crystal  symmetry  system  method  result
Ti$_3$AlC  #221  -  DFT (PBEsol)  ΔH$_f$ -0.64 eV per atom
WMo  #146  -3.6% (10$\bar{1}$0) biaxial strain, out-of-plane dimension fixed  r2SCAN meta-GGA  electronic density of states near the Fermi level (within about 0.2 eV) 0.453 states/eV per atom; total energy per atom referenced to zero strain 96.62 meV atom⁻¹; average in-plane stress (tensile positive) -28.61 GPa